SrCaNCl (R-3m) by DFT (LDA) => calculated minimum direct energy gap 1.993 eV
CdLiPS4 (I-4), in the LiCdPSe4 lattice by hybrid DFT (HSE06) => calculated electronic band gap 3.61 eV
As2B3Ga5N6 (P3m1) by DFT (r2SCAN) => lowest Γ-point phonon frequency excluding acoustic modes (imaginary reported as negative) 29.80 cm⁻¹
SnGe3C2 (P3m1), +1.6% biaxial strain in the (0001) plane, other dimensions held by hybrid DFT (HSE06) => near-Fermi-level density of states (DOS, window half-width ≈ 0.2 eV) 0.076 states/eV per atom, strain energy 7.046 meV/atom, average in-plane stress (tensile positive) 4.053 GPa